Calculated properties

Crystal, Case, Functional, Remark, Result
α-cristobalite SiO2(101) with 4.9 single silanols per nm², "band of the Si-O stretch of OH bonded to Si (mixed with the bend of OH bonded to Si; motion of the slab's own bonds; the 2nd highest in wavenumber of 3 such; one mode per cell) at the reacting site after the step O-HfBr3* + H → O-HfBr2* + HBr (earlier: HfBr4 binds at O-H and loses Br as HBr), 1.6 nm² cell", r²SCAN+rVV10, the product may have lower forms, mean length of the stretching bonds 1.631 Å; Cartesian force constant between the bond's two atoms (along the bond) 26.1 eV/Å²; share of the named motion in the band 47 %
"OH/H-terminated Si(100)-(2×1) (one of each per dimer, all OH on the same side of the dimer row)", "band of the Si-O stretch of O bonded to Mo and Si (mixed with the Mo-O stretch of O bonded to Mo and Si; one mode per cell) at the reacting site after the step O-H* + MoO2Cl2 → O-MoO2Cl* + HCl, A_cell = 1.2 nm²", r²SCAN+rVV10, the product may have lower forms, mean length of the stretching bonds 1.683 Å; Cartesian force constant between the bond's two atoms (along the bond) 17.4 eV/Å²; share of the named motion in the band 49 %
β-Si3N4(0001) with 6.0 NH2 and 6.0 NH per nm², "band of the Si-N stretch of NH2 bonded to Si (mixed with the motion of the slab's own bonds; 4 modes per cell) at the reacting site before the step N-H* + SiMe3(NMe2) → N-SiMe2(NMe2)* + CH4, 1.5 nm² cell", r²SCAN+rVV10, -, mean length of the stretching bonds 1.728 Å; Cartesian force constant between the bond's two atoms (along the bond) 20.2 eV/Å²
pristine Ru(0001) slab, "band of the C-H stretch of CH bonded to two C and O (one mode per cell) at the reacting site after the step AlMe2(OiPr) → AlMe(OiPr)* + Me*, A_cell = 1.0 nm²", PBEsol, the product may have lower forms, mean length of the stretching bonds 1.120 Å